First-principles data

- gaseous WH, name: tungsten monohydride: B2GP-PLYP-D3(BJ)//ωB97X-D3(BJ) (remark: not checked against measurements; includes a large, rough spin-orbit shift) VIE 7.91 eV, adiabatic ionization energy 7.90 eV
- the gas-phase reaction In(NMe2) → In + NMe2: r²SCAN-D4//PBE0-D3(BJ) (remark: not checked against measurements; spin-orbit coupling is treated only roughly) bond dissociation enthalpy (BDE) at 298 K 227.3 kJ mol⁻¹
- bare Ir(111), C atom (bonded to 2 H, C and Al) of intact adsorbed AlEt3, coverage 0.98 per nm²: RPBE ΔSCF on r²SCAN+rVV10 geometries (remark: not checked against measurements; partly dissociated, with a bond stretched by over 18%) core-level C 1s binding-energy shift (relative to C bonded to 2 H, C and Al in gaseous AlEt3, after adding the adsorbate-free surface's work function) -0.57 eV
- rutile MgF2 (P42/mnm), interstitial B, with the pure elements as reservoirs: rev-vdW-DF2 with HSE06 band edges (remark: a lower state may be missing; an unsure finite-size correction; not checked against measurements) formation energy (E$_F$ = E$_g$/2) 3.25 eV, favoured charge state with the Fermi energy at the middle of the band gap 3 e
- interstitial B at the Σ7 (321)[-111] symmetric tilt grain boundary in CsCl-type NiAl, one solute atom per 0.92 nm²: r2SCAN (remark: not checked against measurements) solute-induced change in the work of separation per solute atom in the Rice-Wang model, lowest-energy site on either fracture surface (negative = embrittling) 0.42 eV, change in ideal work of separation per area, solute in its most stable free-surface site on either side 0.07 J/m², free surface segregation energy E$_{seg}$ (bulk NiAl interstitial reference, solute in its lowest-energy site on either fracture surface, exothermic negative) -2.38 eV
- InP, F$_{\mathrm{i}}$, q = -1: HSE06 (partly with r²SCAN force constants) + T-matrix (remark: not checked against measurements; the defect's scattering is probably a little low; a weak resonance can come from the cell's size) ν$_{res}$ for phonon scattering 3.1 THz
- amorphous HfO$_2$ surface with an F coverage of 6.7 nm⁻², etch step *HfF5 + HCl(g) → *HfF5-Cl + H (on 1 O) (HCl splitting its H-Cl bond), at a site where one Hf atom starts bonded to F at 1.89, F at 2.06, F at 2.09, F at 2.15, F at 2.16, O at 1.96 Å, 1.19 nm² cell: HSE06-D3(BJ)//r²SCAN+rVV10 (remark: not checked against measurements; one patch of a glass that a learned potential made; one site of one small amorphous model; the surface is metastable, as it has a lower form) binding energy of the reactant on the surface before reaction (negative if bound) -0.42 eV, reaction energy from the separated reactants to the product -0.31 eV
- adatom of H on free-standing monolayer WS2 (2H) under 2% biaxial compression: rev-vdW-DF2 (remark: not checked against measurements) formation energy of the neutral defect relative to gas-phase H$_2$ 1.89 eV
- α-PbO2-type TiO2 with 2 In for Ti and 1 O vacancy in 8 formula units, lowest arrangement found, stress-free, space group P1: r²SCAN+rVV10 (remark: not checked against measurements; the α-PbO2-type cell is partly reconstructed; the α-PbO2-type cell's phonons weren't tested) mean bond distance around Ti 1.924 Å, effective coordination number (ECN) of titanium 5.2, mean bond distance around In 2.196 Å, effective coordination number (ECN) of indium 6.3
- neutral Sn atom interacting with a neutral Au atom in vacuum, lowest-lying state found, measured from the free-atom dissociation limit: scalar-relativistic ωB97M-V (remark: not checked against measurements) interatomic potential at 0.9 Å 511.2 eV, interatomic potential at 1 Å 325.3 eV, interatomic potential at 1.1 Å 210.3 eV, interatomic potential at 1.2 Å 137.4 eV, interatomic potential at 1.3 Å 88.68 eV, interatomic potential at 1.4 Å 57.04 eV
- model native oxide of Cu: Cu$_2$O(100), bridging OH coverage 5.6 per nm², reaction O-[C3H9Si]* + Ru(EtCp)2 → O-Ru(EtCp)* + [C3H9Si]EtCp (Ru(EtCp)2 = bis(ethylcyclopentadienyl)ruthenium) at a full inhibitor layer of (dimethylamino)trimethylsilane (bound by SiMe3(NMe2) + H* → SiC3H9* + C2H7N; 2.8 per nm²), 10 Pa gas pressure, 1.43 nm² cell: transition-state theory on rev-vdW-DF2//r²SCAN+rVV10 (remark: not checked against measurements; from a constrained structure, not a true saddle; with estimated vibrations) log k (base 10, k in s⁻¹) for the surface reaction from the adsorbed state at 250 °C -40.6
- reaction HI* + O* → OH* + I* on Ni/Si-terminated NiSi(010) (axes b < a < c): rev-vdW-DF2 (remark: not checked against measurements) Δ$_r$E for separately adsorbed species -1.11 eV